First-principles data

[ωB97X-D3(BJ)] gaseous InF3(thf), name: trifluoro(tetrahydrofuran)indium: net atomic charge of indium in the Hirshfeld scheme = 0.79 e, Hirshfeld charge per F atom = -0.36 e, Hirshfeld charge on the tetrahydrofuran ligand = 0.29 e
[ωB97X-D3(BJ)] gaseous In(PH3), name: (phosphine)indium: net atomic charge of indium in the Hirshfeld scheme = -0.08 e, Hirshfeld charge on PH3 = 0.08 e, Hirshfeld spin population on the In atom = 0.84, net spin on coordinated PH₃ by Hirshfeld partitioning = 0.15